LaZn2As2 (P-3m1) / GGA-PBEsol / e-ph-limited resistivity at 300 K, minimised over current direction: 31.35 micro-ohm cm / ρ_max/ρ_min over crystal directions: 7.96 / ρph(77 K) from Ziman's resistivity formula: 8.60 micro-ohm cm / phonon-limited TCR at 300 K: 0.35 % per K / electron mean free time in the Drude model at 300 K: 7.0 fs / Drude plasma frequency ωp from PBEsol: 3.96 eV
TaMo (P4/nmm, tetragonal) / GGA-PBEsol / e-ph-limited resistivity at 300 K, minimised over current direction: 4.97 micro-ohm cm / ρ_max/ρ_min over crystal directions: 1.15 / square-wire resistivity ρ (w = 8 nm, T = 300 K): 14.4 micro-ohm cm
LuCuSn (F-43m, cubic) / GGA-PBEsol / e-ph-limited resistivity at 300 K, minimised over current direction: 24.67 micro-ohm cm / ρ_max/ρ_min over crystal directions: 1.00
Li2Al5H (R-3m, rhombohedral) / GGA-PBEsol / e-ph-limited resistivity at 300 K, minimised over current direction: 6.23 micro-ohm cm / ρ_max/ρ_min over crystal directions: 7.86 / ρph(77 K) from Ziman's resistivity formula: 0.88 micro-ohm cm / phonon-limited TCR at 300 K: 0.402 % per K / electron mean free time in the Drude model at 300 K: 12.3 fs / Drude plasma frequency ωp from PBEsol: 6.74 eV